DFT results

We ran harmonic transition-state theory on rev-vdW-DF2 on the surface reaction HCOOH(ad) → CHOH(ad) + O(ad) on ethylbenzene-modified Mo(110) (1.7 molecules nm⁻²) (1.75 nm² cell, PhEt: ethylbenzene) (remark: this method missed its lab check on clean surfaces' barriers; the search may have missed a lower arrangement of the layer; any barrier to entering the layer is left out) and found that its log10 of the reaction probability per collision from the gas (300 °C, if the layer doesn't block it) is 0.0.

We ran harmonic transition-state theory on rev-vdW-DF2 on the reaction Ru(cymene)(chd)* → Ru(chd)* + cymene* on Ru(0001) precovered with 0.6 cymene per nm² (1.59 nm² cell, chd: 1,3-cyclohexadiene, cymene: p-cymene) (remark: this method missed its lab check on clean surfaces' barriers; the barrier may be too high, as the path starts above the reactants' lowest state; any barrier to entering the layer is left out; may be too fast, as any rise to the separated fragments isn't counted) and found that its log10 of the reaction probability per collision from the gas (300 °C, if the layer doesn't block it) is -0.3.